Calculated properties

DFT (r2SCAN) predicts that ordered NiP0.5As0.5 (No. 38) (ordered, space group Amm2, 50% unlike pairs) (remark: doubtful: it includes the strain energy of another functional's geometry) has an energy relative to the Amm2 ordering with 39% unlike pairs of -2.340 meV/atom.